First-principles data

At the DFT (PBE) level, cubic strontium fluoride (Fm3̄m, No. 225) (at p = 15 GPa) shows a CBM effective mass of 0.51 m0.
At the DFT (PBEsol) level, InGaAlP₃ (P3m1, No. 156) (under uniaxial strain of +0.8% in the [0001] direction) shows a CBM effective mass of 0.12 m0.
At the DFT-LDA level, wurtzite AlN (P63mc) (+3% uniaxial strain along [11-20]) shows a CBM effective mass of 0.30 m0.
According to WC, rock-salt zinc oxide (at p = 6 GPa) has a CBM effective mass of 0.20 m0. As measured, ZnO (hexagonal (C6v), P63mc) at ambient pressure has an electron mass of 0.28 m_e (single crystal).
At the DFT (PBEsol) level, BaS3 (P-421m) shows a CBM effective mass of 0.54 m0.
According to r2SCAN meta-GGA, SrMg2N2 (P-3m1) (remark: doubtful) has a CBM effective mass of 0.23 m0.
According to GLLB-SC, GaAlP₂ (P4̄m2, No. 115) (remark: doubtful) has a CBM effective mass of 0.35 m0.
According to DFT (PBE), c-boron nitride ((110)-plane biaxial strain: -3%) has a CBM effective mass of 0.38 m0.
At the PBE+D3(BJ) level, zinc silicon nitride (R3m, No. 160) ((0001)-plane biaxial strain: -1.5%) shows a CBM effective mass of 0.24 m0.
According to DFT (PBEsol), Al₂AsSb (P4̄m2, No. 115) has a CBM effective mass of 0.13 m0.
According to RPBE, zinc germanium nitride (R3̄m, No. 166) (under biaxial strain of +2.4% in the (0001) plane, other dimensions fixed) has a CBM effective mass of 0.61 m0.
At the MS2 level, TiSiC₂ (P3m1, No. 156) (remark: doubtful) shows a CBM effective mass of 0.31 m0.
According to rSCAN, B₂AlAs₃ (I4̄m2, No. 119) has a CBM effective mass of 0.34 m0.
According to mBJ, In4Sb3P (P-43m) has a CBM effective mass of 0.04 m0.
At the r²SCAN+D4 level, B₂PSb (R3m, No. 160) (under uniaxial strain of -3% in the [0001] direction) shows a CBM effective mass of 0.34 m0.
According to rSCAN, Na₄BrCl₃ (Pm3̄m, No. 221) has a CBM effective mass of 0.38 m0.
According to DFT (PBEsol), 3C-silicon carbide (F4̄3m, No. 216) (at p = 3 GPa) has a CBM effective mass of 0.29 m0. In the lab, SiC (zincblende, F-43m) at ambient pressure shows an electron mass of 0.31 m_e.
At the r2SCAN meta-GGA level, Mg3CdTe4 (P-43m) shows a CBM effective mass of 0.19 m0.
At the DFT (PBEsol) level, zinc-blende ZnS (F4̄3m, No. 216) ((001)-plane biaxial strain: +2.4%) shows a CBM effective mass of 0.16 m0. In the lab, unstrained ZnS (zincblende, F-43m) shows an electron mass of 0.34 m_e (average mass at zone centre).
According to DFT (PBEsol), wurtzite BP (P63mc) has a CBM effective mass of 0.34 m0. As measured, BP (zincblende, F-43m) has an electron mass of 0.67 m_e (300 K).
At the DFT (PBEsol) level, B₂AsSb (R3m, No. 160) (under uniaxial strain of +0.75% in the [0001] direction) shows a CBM effective mass of 0.30 m0.
At the DFT (PBEsol) level, B1 barium telluride (+1.5% strain along [110], no Poisson relaxation) (remark: doubtful) shows a CBM effective mass of 0.35 m0.
At the DFT (PBEsol) level, GaAl₂Sb₂As (I4̄m2, No. 119) shows a CBM effective mass of 0.05 m0.
According to LAK, ScYN₂ (P4/nmm, No. 129) (remark: doubtful) has a CBM effective mass of 0.26 m0.
At the MS2 level, antifluorite rubidium sulfide ((001)-plane biaxial strain: +0.8%) shows a CBM effective mass of 0.37 m0.
At the DFT (PBE) level, half-Heusler HfPtGe (F-43m) (+2.4% uniaxial strain along [001], other dimensions held) (remark: doubtful) shows a CBM effective mass of 0.28 m0.
According to DFT-LDA, GaBP₂ (P3m1, No. 156) (remark: doubtful: the gap is so narrow that the bands may be inverted) has a CBM effective mass of 0.32 m0.
According to r2SCAN meta-GGA, Mg3ZnO4 (Pm-3m) has a CBM effective mass of 0.30 m0.
According to DFT (PBEsol), InAl₂P₂As (I4̄m2, No. 119) (constrained to the GaAl₂P₂As lattice) has a CBM effective mass of 0.31 m0.
According to r²SCAN+D3(BJ), NaCl-type potassium hydride has a CBM effective mass of 0.52 m0.
According to DFT (PBE), antifluorite sodium sulfide has a CBM effective mass of 0.29 m0.
At the PBE+D3 level, zinc-blende AlAs (F-43m) (+0.5% uniaxial strain along [001]) (remark: doubtful) shows a CBM effective mass of 0.32 m0. Measurements on unstrained AlAs (zincblende, F-43m) find an electron mass of 0.35 m_e (X minimum).